DFT results

amorphous InGaZnO4 of low density (4.75 g/cm³), Ga atom (bonded to 4 O at 1.81 to 1.90 Å) (the lower in coupling of 2 such), defect-free, quenched sample 6 by HSE06 on r²SCAN geometries (remark: such values missed their lab check; a learned potential made the glass) -> quadrupole coupling C_Q of ⁷¹Ga -13.5 MHz